YNi3Si3 in I4/mmm, Cu substituting for Ni (5-fold site), 1 in 12 | rMS-RPBEl | density of states N(E) averaged over approximately EF ± 0.4 eV: 0.360 states/eV per atom
Ta2WAl in P4/mmm, tetragonal | HSEsol | volume per atom: 16.5 A^3/atom
epsilon-HFeO2 in Pmn21 | r2SCAN+rVV10 | largest atomic spin magnetic moment: 4.193 μ_B [experiment: HFeO2 (α (goethite), Pnma): ordered moment 4 μB (for Fe)]
MgY3Ag4 in P4/mmm, tetragonal, In dopant on an Ag site, on 1 of 16 sublattice sites | PET-OMat-S (machine-learned potential) | ΔE_sub: -0.37 eV
CoRu3Ni2Ga6 in I4mm, tetragonal | PET-OMat-S (machine-learned potential) | isotropic aggregate VS: 2.726 km s⁻¹ | elastic Debye temperature θD: 385.1 K
wurtzite-stannite Ag2HgGeS4 | WC (remark: doubtful: it includes the strain energy of another functional's geometry) | formation energy: -0.22 eV atom⁻¹
β-indium(II) selenide in P63/mmc, hexagonal, Mn dopant on an In site, on 1 of 16 sublattice sites | LDA | total spin moment ms of the cell: 4 μ_B | largest atomic spin magnetic moment: 3.826 μ_B
Ba2Cu2BiS5 (010) surface in C2/m, monoclinic, slab thickness = 4.0 Å | r2SCAN | workfunction: 4.33 eV
Föppl-structure dilithium peroxide, Ge dopant on an O site, on 1 of 16 sublattice sites | PBEsol | ΔE_sub: -1.68 eV
YPd3Au4 in Immm, (100) surface, 9.9 Å film | r2SCAN+SOC (remark: doubtful: it includes the strain energy of another functional's geometry) | surface energy: 1.38 J/m2
Sr2AgSbO6 in I4/m | TM | effective mass of electrons: 1.12 m0
tetragonal BiOCl in P4/nmm, sheet, 1 layer | PBE0@PBE | electron affinity: 4.04 eV
BaMnAs2O8 (110) surface in C2/m, monoclinic, slab thickness = 8.9 Å | r2SCAN+rVV10 (remark: not the ground state) | net magnetic moment μ: 0.25 μB/atom
NiAgF2 (11-20) surface in R-3m, rhombohedral, slab thickness = 4.4 Å | AM05 (remark: doubtful) | density of states N(E) averaged over approximately EF ± 0.2 eV: 0.440 states/eV per atom | electron spin polarization in an energy window around EF: -85.83 %
Ag3InAl2Se6 in I-4, tetragonal, Pb dopant on an Al site (site 3 of 3), on 1 of 4 sublattice sites | PET-MAD-S 1.6+D3(BJ) (machine-learned potential) | ΔE_sub: 2.21 eV
Pb7S2Se3Te2 in P-1 | r2SCAN | a: 4.396 Å | lattice parameter b: 7.633 Å | c-axis length: 13.19 Å
Ag2Cu3Al (110) surface in P2/m, monoclinic, slab thickness = 9.4 Å | r2SCAN+SOC | workfunction: 4.52 eV
NbIr in P4/mmm, Zr substituting for Nb, 1 in 16 | PET-OMat-S (machine-learned potential) | ΔE_sub: -0.42 eV
La2ScIr4Sb3 in C222, orthorhombic, Ag dopant on an Ir site (site 1 of 3), on 1 of 12 sublattice sites | r2SCAN | ΔE_sub: 0.74 eV
L12 TiAl3 in Pm-3m, W substituting for Ti, 25% W | r2SCAN | density of states N(E) averaged over approximately EF ± 0.4 eV: 0.584 states/eV per atom
cinnabar (HgS) in P3221, Fe substituting for Hg, 1 in 12 | r2SCAN0 | theoretical max. energy gap near EF: 2.908 eV | theoretical E_gap (HOMO-LUMO): 2.908 eV | total spin moment ms of the cell: 4 μ_B | largest atomic spin magnetic moment: 3.591 μ_B [experiment: undoped HgS (P3121): band gap 2.0 eV (red form)]
Mo3Al8 in C2/m, monoclinic, Mn dopant on a Mo site (12-fold site), on 1 of 9 sublattice sites | PBEsol | density of states N(E) averaged over approximately EF ± 0.4 eV: 0.271 states/eV per atom | electron spin polarization in an energy window around EF: 9.44 % | total spin moment ms of the cell: 1.153 μ_B | largest atomic spin magnetic moment: 1.595 μ_B
Ta5NbW6 in Immm | PET-MAD-S 1.6 (machine-learned potential) | Voigt–Reuss–Hill shear modulus: 57.98 GPa | VRH Young's modulus: 157.1 GPa | ν (Hill average): 0.355 | longitudinal wave velocity of the polycrystalline aggregate: 3.868 km s⁻¹ | isotropic aggregate VS: 1.834 km s⁻¹ | elastic Debye temperature θD: 239.6 K
WAgCu in I4mm | PBEsol | density of states N(E) averaged over approximately EF ± 0.2 eV: 0.599 states/eV per atom | average Fermi velocity: 5.087 10⁵ m/s | Voigt–Reuss–Hill shear modulus: 67.36 GPa | VRH Young's modulus: 181.3 GPa | elastic stiffness c11: 324.6 GPa | elastic stiffness c12: 124.3 GPa
La3Ag2Al4, (001) film, about 8 Å thick (on the ordered crystal's own axes), with Mg for the outermost Al | HSE06 | density of states N(E) averaged over approximately EF ± 0.2 eV: 0.665 states/eV per atom
LaNi2Al3 in P6/mmm, hexagonal, Sr dopant on a La site, on 1 of 9 sublattice sites | r2SCAN+SOC | density of states N(E) averaged over approximately EF ± 0.4 eV: 0.627 states/eV per atom
Cs4MgAs2 in R-3m | PBEsol | bulk modulus: 12 GPa
MnAuSe4 in P2/m, monoclinic, Cd dopant on a Mn site, x_Cd = 25% | PBEsol | density of states N(E) averaged over approximately EF ± 0.4 eV: 0.412 states/eV per atom | electron spin polarization in an energy window around EF: -30.39 % | total spin moment ms of the cell: 6.663 μ_B | largest atomic spin magnetic moment: 2.408 μ_B
Ba5Sr4Mg (110) surface in P4/mmm, tetragonal, slab thickness = 6.1 Å | LDA (remark: doubtful: it includes the strain energy of another functional's geometry) | surface energy: 0.54 J/m2
GeSeTe in Pmm2, orthorhombic, ultrathin sheet, 3 monolayers | LDA | density of states N(E) averaged over approximately EF ± 0.2 eV: 0.333 states/eV per atom
TiAuCuIn in F-43m, cubic | PBEsol (remark: without LO-TO splitting) | highest Γ-point phonon frequency: 178 cm^-1
AcLaS4 (010) surface in Cm, monoclinic, slab thickness = 5.2 Å | HSE06 | mean nearest-neighbor separation: 2.553 Å | separation of the film's two opposite outermost atomic planes: 2.957 Å | shortest nearest-neighbor distance: 2.126 Å